r²SCAN+U gives Cu3Mg3As4O16 (space group P21/c) a formation energy from the elements of -1.74 eV/atom.